{"formula": "NbW4Mo", "sg": "No. 12", "case": "-1.5% [010] uniaxial strain", "xc": "DFT-HSE06", "theoretical band gap [eV]": 0.00}